In5N3P2 [R3m]
functional: HISS
average DOS within approximately ±0.2 eV of the Fermi level: 0.046 states/eV per atom

ordered InAs0.25P0.75 [Pm-3m], +2% [110] uniaxial strain, lateral dimensions fixed
functional: HSE06
theoretical band-gap energy: 0.00 eV